- amorphous In-Zn oxide (In:Zn = 1:2), H atom (neighbours Zn at 1.64 Å (which has 3 O), Zn at 1.69 Å (3 O); nearest O at 2.67 and 2.79 Å) at an O vacancy holding one H (charge 0; as H on metal; the missing O was bonded to 4 Zn; nearest metals Zn at 1.7 Å, Zn at 1.8 Å, Zn at 2.3 Å, Zn at 3.2 Å and Zn at 3.4 Å): LAK on r2SCAN geometries (remark: not checked against measurements; a learned potential made the glass; this form is never the stable one in HSE06) isotropic hyperfine coupling a_iso(¹H) 9.1 MHz, principal ¹H hyperfine coupling constant of least magnitude 7.7 MHz, principal value of A(¹H) with the second-largest magnitude 8.3 MHz, principal ¹H hyperfine coupling constant of greatest magnitude 11.2 MHz
- am-HfO₂ with a surface OH concentration of 6.7 per nm², C atom (bonded to H and 2 N; C-N 1.33 to 1.35 Å) of intact adsorbed 1,2,4-triazole, coverage 0.84 × 10¹⁴ cm⁻²: r2SCAN ΔSCF on r2SCAN+rVV10 geometries (remark: not checked against measurements; one small patch, and a learned potential made the glass; less sure, as electrons probably drifted into a level that the hole pulls down) core-level C 1s binding-energy shift (relative to C bonded to H and 2 N in gaseous triazole, 1.32 and 1.36 Å from its heavy neighbours) -0.86 eV, final-state (screening) part of the C 1s shift (relative to C bonded to H and 2 N in gaseous triazole, 1.32 and 1.36 Å from its heavy neighbours) -1.49 eV
- bare Pt(111), one impact of a neutral 6.8 eV Xe atom, incident at 45° from the normal, on a line that passes 0.88 Å from Pt at the top and 1.29 Å from Pt at the top, slab at 0 K, at the moment of the greatest force on the projectile: PBEsol on r2SCAN geometries (remark: not checked against measurements; one trajectory, not a mean) potential energy U, with U = 0 for the slab at rest and the projectile infinitely far away 2.76 eV
- Si-I, Cuᵢ center, total spin moment of 0 μB in the +1 charge state and 1 μB in the 0 charge state: r2SCAN + one-dimensional multiphonon theory with HSE06 coupling (remark: depends on the cell's size; other routes probably dominate; such values missed their lab check badly, and real capture can be far faster) electron capture cross-section σ_n at room temperature via direct multiphonon emission, defect charge q = +1 before capture 2.1e-15 cm²
- •Si≡O_3 centre near the polar-face 4H-SiC/SiO₂ interface, 4.6 Å into the amorphous SiO2 from interface 1, the Si face, (0001), of 4H-SiC against SiO2, Fermi level at the VBM of 4H-SiC, against H2 molecules: HISS (remark: one site in one model; not checked against measurements) formation energy in charge state +1, referenced to the H-passivated site -0.36 eV, formation energy in charge state 0, referenced to the H-passivated site 2.05 eV, formation energy in charge state -1, referenced to the H-passivated site 5.68 eV
- InMe3 adsorbed on hydroxylated wurtzite ZnO(10-10), with 3.0 terminal OH, 3.0 bridging OH and 3.0 H2O per nm², molecular adsorption, coverage 0.75 nm⁻²: ωB97M-V//r2SCAN+rVV10 (remark: not checked against measurements; a bond of the surface opens) adsorption energy E_ads (negative = exothermic) -1.02 eV
- amorphous SiO₂ film surface with an areal OH density of 4.1/nm², reaction O-H* + Ru(cymene)(chd) → O-Ru(cymene)(chd·H)* (Ru(cymene)(chd) = (1,3-cyclohexadiene)(p-cymene)ruthenium) at a full inhibitor layer of bis(dimethylamino)dimethylsilane (bound by SiMe2(NMe2)2 + H* → SiC4H12N* + C2H7N; 2.1 per nm²), less one molecule per cell,, lateral cell area 1.45 nm², under 10 Pa of gas: transition-state theory on rev-vdW-DF2//r2SCAN+rVV10 (remark: not checked against measurements; one patch of a glass that a learned potential made; the reference layer relaxed to a lower form; the slab has a lower form; with estimated vibrations) Arrhenius activation energy of the reaction from the adsorbed state at 250 °C 0.89 eV, lg(k/s⁻¹) for the reaction starting from the adsorbed state, 250 °C 3.4, log10(k_−1/s⁻¹) for the reverse step at 250 °C 12.5, log10 of forward reaction events per site per second at 250 °C, disregarding the reverse reaction -4.3
- amorphous InGaZnO4 of low density (5.24 g/cm³), O atom (bonded to 1 In, 1 Ga and 1 Zn; to 2 In, 1 Ga and 1 Zn without the defect; 2.59 Å from the defect) at an O vacancy holding one H (charge +1; as H on metal; the missing O was bonded to 2 Ga and 1 Zn; nearest metals Ga at 1.7 Å, Zn at 1.8 Å, Ga at 2.8 Å, Zn at 3.4 Å and Ga at 3.7 Å): r2SCAN (remark: not checked against measurements; a learned potential made the glass; the structure isn't a minimum in HSE06; includes a lasting rearrangement of the glass; without the cell's charged background, about 0.2 eV higher per unit of positive charge; with the core hole its sign may differ) initial-state ΔBE(O 1s) vs. the O mean in the defect-free film -0.15 eV, initial-state O 1s core-level binding energy shift relative to the same atom in the defect-free structure 0.07 eV
- clean (111) facet of Cu, HfI4 adsorbed on a full inhibitor layer of acetylacetone (enol) (bound by Hacac → C5H7O2* + ½ H2; 2.7 per nm²), less one molecule per cell,, supercell area of 1.48 nm²: r2SCAN+rVV10 (remark: the inhibitors move aside, over an unknown barrier) minimum interatomic distance between I of the adsorbed molecule and Cu of the substrate surface 2.71 Å, minimum interatomic distance between Hf of the adsorbed molecule and Cu of the substrate surface 2.66 Å, shortest distance from the molecule's Hf to an inhibitor's O 1.96 Å, elevation of the precursor's Hf above the highest non-hydrogen atom of the undisturbed layer -1.2 Å, net Bader charge of the adsorbed molecule 0.18 e
- Rh (Fm-3m), unsupported 1.35-nm-thick nanosheet with (110) faces, made, thickness of 10 atomic planes: PBEsol on rescaled r2SCAN geometries (remark: not checked against measurements) energy per atom relative to the bulk crystal at 0 K 0.360 eV/atom, effective surface energy γ_eff at 0 K (excess energy per nominal area) 2.85 J/m2
- gaseous Cr(CO)5(PEt3): PBE0-D3(BJ) dipole moment of the molecule, μ 5.97 D, HOMO eigenvalue -6.46 eV, calculated HOMO/LUMO gap, ΔE_H-L 5.63 eV, E_ZPE 645.0 kJ/mol, standard entropy S° at 298 K 642 J/(mol K), harmonic wavenumber of the strongest infrared band 2047 cm-1
- single ruthenium adatom on a bare NiAl(110) surface: rev-vdW-DF2 (remark: the same calculation in r2SCAN+rVV10 missed its lab check on barriers) ΔE_hop, easy direction 0.581 eV
- Mg adatom on free-standing DV-graphene with 4 rim C atoms exchanged for O: r2SCAN+rVV10 (remark: this method missed its lab check) binding strength at the deepest site, measured from the isolated atom (positive if bound) 0.79 eV, energy at the most stable site relative to bulk Mg 1.03 eV, ΔE_min (ref. adatom on pristine sheet) -0.64 eV
- gadolinium-doped HfO₂ in the polar Pca2_1 phase, Gd on 6.25% of cation sites with compensating V_O on 1.56% of O sites, cell and ions relaxed to zero stress, single Hf₃₀Gd₂O₆₃ SQS cell: HSE06 on r2SCAN+rVV10 geometries (remark: not checked against measurements; 4f levels left out) calculated bandgap (counting any defect levels) 4.91 eV
- monoclinic (P21/c) ZrO2 with La on 12.5% of the cation sites, Ge on 6.25% of the cation sites and compensating vacancies on 3.12% of the O sites, stress-free, one quasi-random Zr26La4Ge2O62 cell: HSE06 (remark: not checked against measurements; the monoclinic phase is strongly distorted) shortest pseudocubic lattice parameter 5.196 Å, b_pc (a_pc ≤ b_pc ≤ c_pc) 5.227 Å, pseudocubic long-axis length 5.390 Å
- amorphous SiC:H dielectric whose H atomic fraction is 42% (represented by Si₄₀C₄₄H₆₀), reaction Si-CH3 + HF → Si-F + CH4 of one molecule with one Si-CH3 bond, one scissile bond of 1.85 Å picked for a low-energy TS, attacked Si centre bearing 4 C, departing C bearing 3 H and 1 Si at 105°, 111° and 116° to the scissile bond: r2SCAN on r2SCAN+rVV10 geometries (remark: the same calculation in r2SCAN+rVV10 missed its lab check on reaction energies; the glass is a bond-switching model) reaction energy (relative to the gas-phase molecule and pristine glass, by-product in the gas phase, negative if exothermic) -1.99 eV